With HSE06 ΔSCF on r2SCAN geometries, we obtain for a Ga atom (with a share of the trapped electrons; neighbours O at 1.87, 1.93 and 2.06 Å; nearest metal In at 2.85 Å; 1.55 Å from the defect) at an O vacancy (charge 0; the missing O was bonded to 2 In, 1 Ga and 1 Zn; nearest metals Ga at 1.5 Å, Zn at 2.2 Å, In at 2.3 Å, In at 2.8 Å and Ga at 3.3 Å) in a-InGaZnO4 cooled at a rate of 270 × 10¹² K/s (remark: not checked against measurements; a learned potential made the glass) a ΔEB(Ga 2p) with respect to the pristine-film Ga average of -0.66 eV.

With r2SCAN with half a core hole, we obtain for an O atom (neighbours Ga at 1.82 Å (which has 4 O), Zn at 1.95 Å (4 O), Zn at 1.99 Å (4 O); 2.77 Å from the defect) at an O vacancy (charge +2; the missing O was bonded to 1 In, 2 Ga and 1 Zn; nearest metals Zn at 2.3 Å, In at 2.6 Å, Ga at 2.8 Å, Ga at 2.9 Å and Ga at 3.1 Å) in a-In–Ga–Zn–O with cation ratio In:Ga:Zn = 1:3:6 (remark: such values missed their lab check; a learned potential made the glass) an O K-edge NEXAFS onset shift referenced to the same atom without the defect of -0.40 eV and an E_centroid(with defect) − E_centroid(without defect) for the same atom's O K-edge absorption of -0.40 eV.

Calculations on AlMe3 adsorbed on Si(100)-(2×1), with one Br on each dimer atom (coverage 0.85 per nm², intact) with RPA+rSE@PBEsol//r2SCAN+rVV10 (remark: not checked against measurements; counts from the monomer, though the vapour can be largely dimers; at best metastable, as a reacted form is lower in r2SCAN+rVV10) yield a binding energy to the surface (negative if bound) of -0.42 eV.

Calculations on a surface Ti atom (bonded to 5 N, and to O of the adsorbate; 0.1 Å above the adsorbate-free surface's top heavy atom) beside intact adsorbed benzaldehyde on bare TiN(100) (coverage 0.86 per nm²) with r2SCAN ΔSCF on r2SCAN+rVV10 geometries (remark: its lab check passed, but had no case like this; its calibration, in a metal, may not carry over) yield a Ti 2p3/2 binding energy (referenced to the Fermi level, calibrated to one measured line) of 455.46 eV.

With HISS + transition-state theory with a kT/h prefactor, we obtain for an O-vacancy defect near the Hf0.5Zr0.5O2(100) (orthorhombic)/Al2O3 (amorphous) interface (0.7 Å into the amorphous Al2O3 from interface 1, total charge +2, reaction: H in the O vacancy + H on a nearby anion → the vacancy + H2) (remark: one path at one site in one model; the reactants have a lower arrangement; not checked against measurements) a base-10 logarithm of the zero-point-corrected forward rate in s⁻¹ at 125 °C of 6.2 and a base-10 logarithm of the zero-point-corrected forward rate in s⁻¹ at 400 °C of 9.2.

Calculations on the N-decorated Σ5 (310)[001] symmetric tilt grain boundary in bcc Mo (interstitial segregant, 1.27 atoms/nm² of boundary) with r2SCAN + Landauer transport (remark: this method missed its lab check on pure metals' clean boundaries; may not be converged) yield a ΔγGB (specific resistance change from the clean GB) of 0.137 fΩ m², a resistance-area product of 0.803 fΩ m², an average electron reflection coefficient of 49.6 % and a conductance per area from the Landauer formula of 0.6181 ×10¹⁵ S/m².

Calculations on the loss of H⁻ from SbH2F on gas-phase electron attachment to leave neutral SbHF with B2GP-PLYP-D3(BJ)//ωB97X-D3(BJ) (remark: not checked against measurements) yield a thermodynamic threshold (T = 0 K) of 2.14 eV.

With transition-state theory on rev-vdW-DF2//r2SCAN+rVV10, we obtain for the etch step (*N)2(*NH)Si(OH) + HF(g) → (*N)2SiF(OH)···*NH2 (HF adding across the Si-N back bond (to *NH), with a neighbouring group of the surface as the proton's relay) on β-Si3N4(0001) with 6.0 OH and 6.0 NH per nm² (1.50 nm² cell) (remark: r2SCAN+rVV10 missed its lab check on barriers; the surface is metastable, as it has a lower form) a log10 of the elementary-step rate per free surface site in s⁻¹ from the gas at p = 1 Torr and T = 25 °C of -8.2, a log10 of the elementary-step rate per free surface site in s⁻¹ from the gas at p = 1 Torr and T = 250 °C of -3.7, a log10 of the elementary-step rate per free surface site in s⁻¹ from the gas at p = 1 Torr and T = 600 °C of -1.3, a base-10 logarithm of the first-order rate constant in s⁻¹ for reaction of the adsorbed reactant at 25 °C of -6.1, a base-10 logarithm of the first-order rate constant in s⁻¹ for reaction of the adsorbed reactant at 250 °C of 1.8 and a base-10 logarithm of the first-order rate constant in s⁻¹ for reaction of the adsorbed reactant at 600 °C of 6.0.

Calculations on [AuCl4]- (solvent: water) (square-planar configuration, multiplicity 1) with ωB97M-V/SMD//B3LYP-D4 with no outer waters yield an Au-Cl bond order (Wiberg) of 0.45.

With r2SCAN+rVV10//rev-vdW-DF2, we obtain for SiF3 adsorbed on Co/Si-terminated CoSi(100) (remark: the same calculation in rev-vdW-DF2 missed its lab check; the slab's lower magnetic state isn't used) a ΔEf (vs. HF(g), SiH4(g), H2(g)) of -5.24 eV.

With CCSD(T)//ωB97X-D3(BJ), we obtain for the gas-phase dissociative electron attachment e⁻ + AsCl2(SMe) → AsCl(SMe) + Cl⁻ (remark: not checked against measurements) a thermodynamic threshold (T = 0 K) of -0.36 eV.

With r2SCAN ΔSCF on r2SCAN+rVV10 geometries, we obtain for an Al atom (in AlCl2; bonded to 2 Cl, and to 2 O of the surface) of reacted AlCl3 (split into AlCl2 (on O and Zr) and Cl (on Zr)) on pristine monoclinic ZrO2(-111) (surface coverage 0.75 nm⁻²) (remark: its lab check passed, but had no case like this; its calibration, in a metal, may not carry over; other products may be lower) an EB(Al 2p3/2) (adsorbate-free surface E_vac = 0, calibrated to one experimental line) of 79.43 eV.

With r2SCAN, we obtain for polar orthorhombic (Pca2_1) Hf0.5Zr0.5O2, Gd on 12.5% of cation sites, Ti on 6.25% of cation sites, compensating O vacancies on 3.12% of O sites (zero stress, single Hf13Zr13Gd4Ti2O62 SQS, lowest-energy unconstrained switching path found, 32 f.u. reversed) (remark: not checked against measurements; the polar phase is strongly distorted) a transition-state energy for polarization switching, relative to the initial polar state of 59.0 meV per formula unit.

With r2SCAN on a learned potential's geometries, we obtain for one carbon atom introduced into the amorphous WSi2 structure (ensemble average over cells) (remark: a learned potential made the glass; too high, as those sites weren't relaxed in DFT) a median energy of its other sites above the most stable of 1.92 eV.

Calculations on an isolated neutral Cd–Cd atom pair (lowest state found, referenced to the free atoms) with scalar-relativistic MP2 (remark: not checked against measurements) yield a pair interaction energy at an interatomic distance of 1.8 Å of 9.485 eV, a pair interaction energy at an interatomic distance of 2 Å of 4.178 eV, a pair interaction energy at an interatomic distance of 2.2 Å of 1.825 eV, a pair interaction energy at an interatomic distance of 2.4 Å of 0.767 eV, a pair interaction energy at an interatomic distance of 2.6 Å of 0.287 eV and a pair interaction energy at an interatomic distance of 2.8 Å of 0.069 eV.

Calculations on an In atom (bonded to 6 O; 2.73 Å from the defect) at interstitial H (charge +1; as a hydroxyl; nearest metals In at 2.6 Å, Zn at 2.6 Å, In at 2.7 Å, In at 2.9 Å and In at 3.0 Å) in amorphous In-Zn oxide (In:Zn = 1:1) with HSE06 on r2SCAN geometries (remark: such values missed their lab check, which had only other elements; a learned potential made the glass; includes a lasting rearrangement of the glass) yield a ¹¹⁵In quadrupolar coupling constant C_Q of -271 MHz.

Calculations on the initial uptake of MoO2Br2 with no inhibitor on bare Mo(110) vs. hydroxylated m-ZrO2(-111), σ(μ-OH) = 4.5 nm⁻² (p_precursor = 10 Pa) with transition-state theory on optB88-vdW//r2SCAN+rVV10 (no better than guessing on published processes) (remark: r2SCAN+rVV10 missed its lab check on sticking probabilities; first steps on ideal surfaces, not a film's selectivity; this approach missed its lab check on selectivity; uptake on Mo(110) may be too high; uptake on ZrO2 may be too high) yield a base-10 logarithm of the uptake rate on Mo(110) relative to ZrO2 at 250 °C of 0.0, a base-10 logarithm of the uptake rate on Mo(110) relative to ZrO2 at 400 °C of 0.0 and a base-10 logarithm of the uptake rate on Mo(110) relative to ZrO2 at 550 °C of 0.0.

With r2SCAN, we obtain for an O atom (bonded to 2 In and 1 Ga; 3.58 Å from the defect) at interstitial H (charge -1; as a hydroxyl; nearest metals Zn at 2.2 Å, In at 2.4 Å, In at 2.6 Å, Ga at 2.7 Å and Zn at 3.2 Å) in a-In–Ga–Zn–O with cation ratio In:Ga:Zn = 4:1:1 (remark: not checked against measurements; a learned potential made the glass; the structure isn't a minimum in HSE06; metals trap two of the electrons, and in HSE06 such forms are almost never as stable as charge +1; includes a lasting rearrangement of the glass; without the cell's charged background, about 0.2 eV higher per unit of positive charge; with the core hole its sign may differ) an O 1s XPS binding energy shift (initial-state approximation) referenced to the mean of all O sites in the defect-free film of -0.05 eV and an initial-state ΔBE(O 1s) vs. the same atom without the defect of -0.12 eV.

With rev-vdW-DF2//r2SCAN+rVV10, we obtain for dicobalt hexacarbonyl tert-butylacetylene adsorbed on bare bixbyite In2O3(111) (adsorbed as the whole molecule, 0.56 per square nanometre) (remark: not checked against measurements; at best metastable, as a reacted form is lower in r2SCAN+rVV10; a bond of the surface opens) a binding energy to the surface (negative if bound) of -1.07 eV.

Calculations on H3PO4-assisted hydrolysis of the Si–N bond in the silicon nitride cluster model Si(NH2)2(OH)-NH2 in aqueous solution (explicit solvation by 3 further H2O, 1 mol dm⁻³ etchant, by an associative mechanism) with PBE0-D3(BJ)/SMD//B3LYP-D4 (remark: this method missed its lab check; ωB97M-V's Si-N barriers are far below those from measured etch rates) yield a Gibbs free energy of activation ΔG‡ at 25 °C for the greatest climb from the reactants or any previously reached minimum of 35.6 kJ mol⁻¹ and a log10 of the Eyring rate constant per bond (s⁻¹) at 25 °C and 1 M etchant of 6.6.

With RPBE//rev-vdW-DF2, we obtain for the surface reaction CH2CO_ads → CH2_ads + CO_ads over Ir(111) (remark: not checked against measurements) a surface reaction energy ΔE, each adsorbate in its own cell of -1.05 eV.

Calculations on an In atom (bonded to 6 O; to 5 O without the defect; 2.98 Å from the defect) at interstitial H (charge +1; as a hydroxyl; nearest metals In at 2.5 Å, In at 2.5 Å, In at 3.0 Å, In at 3.0 Å and In at 3.0 Å) in a-In–Ga–Zn–O with cation ratio In:Ga:Zn = 5:1:3 with LAK on r2SCAN geometries (remark: such values missed their lab check, which had only other elements; a learned potential made the glass; the sign means little, as η is near 1) yield a ¹¹⁵In quadrupolar coupling constant C_Q of 148 MHz.

Calculations on one Zn atom on free-standing monolayer h-BN with a six-atom hole (one ring) whose 6 rim atoms each carry one H (where it lands, in a periodic sheet of 72 atoms) with HSE06+rVV10 on r2SCAN+rVV10 geometries yield an E_HOMO − E_vac (atom side) of -6.24 eV and a lowest unoccupied eigenvalue aligned to the electrostatic vacuum potential on the atom's side of -1.26 eV.

With TASK on r2SCAN geometries, we obtain for germanium-doped InP (F-43m) with a dopant concentration of 6.1×10²⁰ atoms/cm³ (3.12% of the indium replaced) (neutral dopant repeated periodically, cell clamped at the dopant-free r2SCAN+rVV10 lattice, SO coupling ignored) (remark: not checked against measurements; its carriers are neither clearly free nor bound) a magnetic moment per dopant atom of 0.81 μB, an atom-resolved magnetic moment M(Ge) of 0.17 μB and a magnetic moment μNN on the neighbors of Ge of 0.24 μB.